At the DFT (r2SCAN) level, Ga2GeV12S24 [Imm2] shows an electron mass (along a) of 1.8 m_e, an electron mass (along c) of 3.6 m_e and an electron mass (along b) of 4.3 m_e.
According to r2SCAN+rVV10, BaTcO4Br [C2/m] has an electron mass (at 4° from c) of 4.2 m_e, an electron mass (at 4° from the normal to the bc plane) of 22 m_e and an electron mass (along b) of 33 m_e.
At the r2SCAN+U level, KMn(HSO4)(SO4)·2H2O [P1] shows an electron mass (at 14° from [1−1−1]) of 0.51 m_e, an electron mass (at 9° from [01−1]) of 0.53 m_e and an electron mass (at 26° from [111]) of 0.56 m_e.
At the DFT (r2SCAN) level, lanthanum phosphate (LaPO<sub>4</sub>) [Cmcm] shows an electron mass (along c) of 12 m_e and an electron mass (along b) of 40 m_e.
At the DFT (r2SCAN) level, Ag3Mn(IO3)6 [P-1] shows an electron mass (along [10−1]) of 1.3 m_e and an electron mass (at 21° from [1−11]) of 17 m_e.
At the r2SCAN+U+rVV10 level, Tl2GaVCl6 [P-1] shows an electron mass (at 7° from a) of 2.4 m_e and an electron mass (at 19° from the normal to the ac plane) of 7.0 m_e.
According to DFT (r2SCAN), Na<sub>3</sub>Au(S<sub>2</sub>O<sub>3</sub>)<sub>2</sub>·2H<sub>2</sub>O [P2<sub>1</sub>/c] has an electron mass (along b) of 5.0 m_e, an electron mass (along c) of 6.9 m_e and an electron mass (normal to the bc plane) of 22 m_e.
At the r2SCAN+rVV10 level, Cs2ThI5Cl [I4mm] shows an electron mass (in the ab plane) of 1.1 m_e and an electron mass (along c) of 9.7 m_e.
At the DFT (r2SCAN) level, SrB<sub>2</sub>S<sub>4</sub> [R-3] shows an electron mass (in the ab plane) of 1.7 m_e and an electron mass (along c) of 1.7 m_e.
At the DFT (r2SCAN) level, alumina (Al<sub>2</sub>O<sub>3</sub>) [P1] shows an electron mass (at 15° from a) of 0.45 m_e, an electron mass (at 13° from the normal to the ac plane) of 0.46 m_e and an electron mass (at 9° from the normal to the ab plane) of 0.51 m_e.
According to DFT (r2SCAN), HgPbLi<sub>2</sub>F<sub>8</sub> [C2/m] has an electron mass (along a) of 0.56 m_e, an electron mass (normal to the ab plane) of 0.92 m_e and an electron mass (along b) of 1.2 m_e.
According to r2SCAN+U+rVV10, KCoFe2Cl8 [P1] has an electron mass (at 5° from the normal to the ac plane) of 7.0 m_e and an electron mass (at 3° from a) of 17 m_e.
According to r2SCAN+rVV10, ZnLaCl<sub>5</sub> [C2/c] has an electron mass (at 4° from a) of 38 m_e.
According to r2SCAN+U+rVV10, Fe<sub>2</sub>Cs<sub>2</sub>Br<sub>7</sub> [Cm] has an electron mass (normal to the bc plane) of 3.9 m_e.
According to r2SCAN+rVV10, C<sub>10</sub>H<sub>10</sub>F<sub>2</sub>N<sub>2</sub>O<sub>4</sub> [P2<sub>1</sub>] has an electron mass (along b) of 4.0 m_e.
According to DFT (r2SCAN), calcium thiosilicate (Ca<sub>2</sub>SiS<sub>4</sub>) [Fddd] has an electron mass (along b) of 0.35 m_e, an electron mass (along c) of 0.99 m_e and an electron mass (along a) of 2.4 m_e.
At the r2SCAN+U level, Mn3Ti5O16 [Cm] shows an electron mass (along b) of 2.4 m_e, an electron mass (at 6° from a) of 6.7 m_e and an electron mass (at 6° from the normal to the ab plane) of 31 m_e.
According to r2SCAN+U, CeCl8CsPb2 [No. 10] has an electron mass (at 2° from [101]) of 7.1 m_e.
At the r2SCAN+U level, FeTi<sub>4</sub>P<sub>6</sub>O<sub>24</sub> [P-1] shows an electron mass (at 32° from b) of 25 m_e, an electron mass (at 32° from the normal to the ab plane) of 27 m_e and an electron mass (at 30° from a) of 34 m_e.
At the r2SCAN+U+rVV10 level, NpMnNa<sub>2</sub>Cl<sub>8</sub> [P2/m] shows an electron mass (along b) of 12 m_e and an electron mass (along [101]) of 23 m_e.
At the r2SCAN+U+rVV10 level, Fe<sub>3</sub>Cl<sub>8</sub> [C2/m] shows an electron mass (at 19° from [101]) of 28 m_e and an electron mass (along b) of 48 m_e.
According to DFT (r2SCAN), α-PtNa<sub>2</sub>O<sub>3</sub> [C2/c] has an electron mass (along a) of 1.5 m_e, an electron mass (normal to the ab plane) of 2.1 m_e and an electron mass (along b) of 2.5 m_e.
According to r2SCAN+rVV10, PbTcO4I [C2/m] has an electron mass (at 12° from a) of 2.2 m_e, an electron mass (along b) of 4.3 m_e and an electron mass (at 12° from the normal to the ab plane) of 9.5 m_e.
According to r2SCAN+rVV10, NaNdSe2 [R-3m] has an electron mass (in the ab plane) of 0.44 m_e and an electron mass (along c) of 0.61 m_e.
At the r2SCAN+rVV10 level, TmPbRbCl<sub>6</sub> [P312] shows an electron mass (in the ab plane) of 2.4 m_e and an electron mass (along c) of 3.0 m_e.
According to DFT (r2SCAN), Cu<sub>2</sub>Te<sub>2</sub>O<sub>5</sub>Cl<sub>2</sub> [P-4] has an electron mass (in the ab plane) of 38 m_e and an electron mass (along c) of 16 m_e.
At the r2SCAN+U level, nickel niobate (NiNb<sub>2</sub>O<sub>6</sub>) [C2/m] shows an electron mass (along b) of 0.67 m_e, an electron mass (at 2° from c) of 2.3 m_e and an electron mass (at 2° from the normal to the bc plane) of 22 m_e.
According to r2SCAN+rVV10, AlAgGeSe<sub>4</sub> [I-4] has an electron mass (in the ab plane) of 0.71 m_e and an electron mass (along c) of 0.44 m_e.
At the r2SCAN+U level, MoTiNiO<sub>6</sub> [P4<sub>2</sub>nm] shows an electron mass (in the ab plane) of 3.2 m_e and an electron mass (along c) of 1.4 m_e.
At the r2SCAN+rVV10 level, AuSe4S2Cl2 [P-1] shows an electron mass (at 21° from [1−1−1]) of 2.1 m_e, an electron mass (at 4° from [01−1]) of 2.7 m_e and an electron mass (at 33° from a) of 18 m_e.
At the r2SCAN+U level, SrFe<sub>2</sub>(PO<sub>4</sub>)<sub>2</sub>·2H<sub>2</sub>O [C2/m] shows an electron mass (along b) of 20 m_e and an electron mass (along c) of 38 m_e.
According to DFT (r2SCAN), K2TiOS2 [C2/c] has an electron mass (along c) of 0.58 m_e.